First-principles data

Interstitial O in Al2SbAs (P-4m2) (an ordered alloy, with the pure elements as reservoirs) was studied in rev-vdW-DF2 with HSE06 band edges (remark: a lower state may be missing; not checked against measurements), where its formation energy with Fermi level in mid gap equals -2.60 eV and its most stable charge with Fermi level in mid gap equals -1 e.
Pt_Al in luzonite Ga0.75Al0.25As (No. 215) (an ordered alloy, with the pure elements as reservoirs) was studied in HSE06 (remark: a lower state may be missing; a hybrid suits this metal reservoir poorly; not checked against measurements), where its formation energy with Fermi level in mid gap equals 2.24 eV, its most stable charge with Fermi level in mid gap equals -1 e, its formation energy with Fermi level at valence band top (charge 0) equals 2.27 eV and its formation energy with Fermi level at valence band top (charge -1) equals 3.07 eV.